optB88-vdW run on TaW3S6Te2 in P3m1, Sb substituting for Te (9-fold site), 1 in 6 finished: density of states within about 0.4 eV of the Fermi level = 0.200 states/eV per atom
GGA-PBE run on Sn₂CGe in R3m, No. 160, V_Ge× center, cell size N_atoms = 28 finished: density of states within about 0.4 eV of the Fermi level = 0.209 states/eV per atom
LDA run on Ta₃NbC₄ in Pm3̄m, No. 221, vanadium at the niobium position, 1 of 4 replaced finished: density of states within about 0.4 eV of the Fermi level = 0.363 states/eV per atom
vdW-DF-cx run on W₂B in I4/mcm, No. 140, Nᵢ× center, cell size N_atoms = 24 finished: density of states within about 0.4 eV of the Fermi level = 0.511 states/eV per atom
GGA-PBEsol run on Fe₃Pt₂Pd₃Ni₄ in P2/m, No. 10 finished: density of states within about 0.4 eV of the Fermi level = 0.916 states/eV per atom, spin polarisation near the Fermi level = -51.70 %, largest spin moment on one atom = 3.094 μB
r²SCAN run on FeCoNi2B4 in Pm, Mn substituting for Fe, 1 in 4 finished: density of states within about 0.4 eV of the Fermi level = 0.395 states/eV per atom
PBE+D4 run on CdO in Fm3̄m, No. 225 finished: density of states within about 0.4 eV of the Fermi level = 0.045 states/eV per atom
GGA-PBEsol run on MnFeNi₂ in Pmmm, No. 47, Ti_Mn center, 1 of 8 replaced finished: density of states within about 0.4 eV of the Fermi level = 0.967 states/eV per atom, spin polarisation near the Fermi level = -3.04 %, net spin moment of the cell = 3.453 μB, largest spin moment on one atom = 2.732 μB
GGA-PBEsol run on Hf₂Au in I4/mmm, No. 139, Nb_Hf center, dopant: Nb, 10% finished: density of states within about 0.4 eV of the Fermi level = 0.575 states/eV per atom
GGA-PBE run on PdSe2 in Pa-3, As substituting for Se, 1 in 16 finished: density of states within about 0.4 eV of the Fermi level = 0.555 states/eV per atom
GGA-PBE run on PtZnGa₂Al₂ in R3m, No. 160, Pt_Zn× center, cell size N_atoms = 24 finished: density of states within about 0.4 eV of the Fermi level = 0.328 states/eV per atom
GGA-PBEsol run on Li₂CdPd in Fm3̄m, No. 225, Ga_Pd center, 1 of 8 replaced finished: density of states within about 0.4 eV of the Fermi level = 0.313 states/eV per atom
PBE+D3 run on In₂GaSb₃ in P3m1, No. 156, In_Sb× center (next to 4 In), cell size N_atoms = 24 finished: density of states within about 0.4 eV of the Fermi level = 0.200 states/eV per atom
GGA-PBE run on Ga2NAs in R3m, Sn substituting for N, 1 in 7 finished: density of states within about 0.4 eV of the Fermi level = 0.143 states/eV per atom
r²SCAN run on YRu₂Si₂ in I4/mmm, No. 139, La_Y center, 1 of 5 replaced finished: density of states within about 0.4 eV of the Fermi level = 0.460 states/eV per atom
GGA-PBEsol run on Pd6Ge2Si in P3, As substituting for Ge (9-fold site), 1 in 6 finished: density of states within about 0.4 eV of the Fermi level = 0.190 states/eV per atom
GGA-PBEsol run on TiHfCN in Pm finished: density of states within about 0.4 eV of the Fermi level = 0.294 states/eV per atom
rev-vdW-DF2 run on TiPt3SSe7 in Pm, neutral Se vacancy (site 5 of 7), 24-atom cell finished: density of states within about 0.4 eV of the Fermi level = 0.326 states/eV per atom
r²SCAN run on CsCl-type RuSi, Ga_Si center, 1 of 16 replaced finished: density of states within about 0.4 eV of the Fermi level = 0.127 states/eV per atom
r2SCAN+D3(BJ)-ATM run on Ta₂W₂GeSi₇ in Cm, No. 8 finished: density of states within about 0.4 eV of the Fermi level = 0.219 states/eV per atom
LDA run on ZrTiSe₄ in P2/m, No. 10, Bi_Se center (next to 2 Ti and 1 Zr), 25% Bi doping, -1.5% biaxial strain in the (100) plane finished: density of states within about 0.4 eV of the Fermi level = 0.554 states/eV per atom
GGA-PBEsol run on Fe₃Co₂Ni in P4/mmm, No. 123 finished: density of states within about 0.4 eV of the Fermi level = 0.968 states/eV per atom, spin polarisation near the Fermi level = -66.39 %, largest spin moment on one atom = 2.728 μB
r²SCAN run on Zr₃Ta₄C₇ in C2/m, No. 12, P_C center (next to 6 Ta), dopant: P, 4.76% finished: density of states within about 0.4 eV of the Fermi level = 0.277 states/eV per atom
GGA-PBEsol run on Fe₅Co₂PtNi₂ in P4mm, No. 99, Au_Fe center (next to 4 Co, 4 Fe and 4 Ni), dopant: Au, 20% finished: density of states within about 0.4 eV of the Fermi level = 0.941 states/eV per atom, spin polarisation near the Fermi level = -52.66 %, net spin moment of the cell = 15.72 μB, largest spin moment on one atom = 2.772 μB
PBE+D3(BJ) run on NbMoS₄ in Pmma, No. 51, Sb_Nb center, 1 of 4 replaced finished: density of states within about 0.4 eV of the Fermi level = 0.390 states/eV per atom
GGA-PBEsol run on Pt₆TiSi₂ in P3, No. 143 finished: density of states within about 0.4 eV of the Fermi level = 0.253 states/eV per atom
GGA-PBEsol run on V3BiSb in R-3m finished: density of states within about 0.4 eV of the Fermi level = 0.935 states/eV per atom, energy of mixing from V3Sb2 and V3Bi2 in the R-3m structure = 21.09 meV/atom
LDA run on romarchite (SnO), Sb_Sn center, 6.25% Sb doping, +0.5% biaxial strain in the (001) plane finished: density of states within about 0.4 eV of the Fermi level = 0.069 states/eV per atom
r²SCAN run on CoNiCuAl in I4̄m2, No. 119, V_Ni× center, cell size N_atoms = 32 finished: density of states within about 0.4 eV of the Fermi level = 0.635 states/eV per atom, spin polarisation near the Fermi level = -43.43 %, net spin moment of the cell = 14.11 μB, largest spin moment on one atom = 1.578 μB
r²SCAN run on Ga₄N₃P in P3m1, No. 156, Zn_Ga center (site 2 of 4), 1 of 16 replaced finished: density of states within about 0.4 eV of the Fermi level = 0.048 states/eV per atom
GGA-PBE run on alpha-Hf finished: density of states within about 0.4 eV of the Fermi level = 0.913 states/eV per atom
RPBE run on W₇Mo in P4̄m2, No. 115 finished: density of states within about 0.4 eV of the Fermi level = 0.451 states/eV per atom